Computed values

At the PET-MAD-S 1.6 (machine-learned potential) level, Mo3AsP2 (R32) (R32 ordered phase, 58% dissimilar pairs) shows an energy relative to the R32 ordering with 67% unlike pairs of -10.41 meV atom⁻¹.